First-principles data

* Ba2ZrNbO6 (P4/mmm): DFT (PBEsol) volume 14.1 Å³/atom
* Sc5GaN6 (scandium gallium nitride) (No. 123), -2% (001) biaxial strain: MACE-MPA-0+D3(BJ) (machine-learned potential) energy relative to the unstrained cell 12.46 meV/atom, mean in-plane stress, positive in tension -9.552 GPa